crystal, case, theory, remark, result
a free-standing (100) film of 6 cation layers cut from polar orthorhombic (Pca21) HfO2, "polar axis c, with 2 × (O replaced by 2 F) on each face per 25 Å² cell", one-shot HSE06 on r2SCAN+rVV10 orbitals and geometries, not checked against measurements; the k-mesh can miss a band edge, "electron affinity (from the bulk band edge, mean of both faces) 3.98 eV"
"freestanding (101)-oriented ZrO2 thin film 8 cation layers thick, cut from the ferroelectric orthorhombic Pca2_1 phase", "P ∥ c, F⁻(ads) on the P+ face and H⁺(ads) on the P− face, 1 of each per 37 Å² cell", r2SCAN+rVV10, not checked against measurements; sensitive to the arrangement of H; the k-mesh can miss a band edge, "electron affinity (from the bulk band edge, polarization's positive face) 2.47 eV; electron affinity (from the bulk band edge, polarization's negative face) 1.81 eV"